crystal  space group  theory  refractive index  birefringence
Al1 F1 Na1 O4 P1  No. 15  r2SCAN, of the electrons alone, at long wavelengths  1.570  0.023